Simulation summary

| crystal | space group | case | functional | remark | result |
|---|---|---|---|---|---|
| IrRuNb | P63/mmc | - | DFT (PBEsol) | without LO-TO splitting | ω_max(Γ) 239 cm^-1 |
| SnCd2GeN4 | I-4 | - | B3LYP | - | computed electronic band gap 1.47 eV |
| SbSBr | C2/m | at 8 GPa | rVV10 | - | lowest q = 0 optical phonon frequency ν_opt (minus sign if imaginary) 54.37 cm^-1 |
| SnZn2Mg3 | P4/mmm | - | SOGGA | - | V/N 19.2 Å^3/atom |